* (111) tetragonal ordered Ba₀.₇₅Sr₀.₂₅S surface (space group No. 123), outermost layer a half layer of BaS, subsurface BaS and SrS: r2SCAN+rVV10 Δz of surface Ba (positive away from the slab center) 0.01 Å, Δz of surface S (positive away from the slab center) 0.00 Å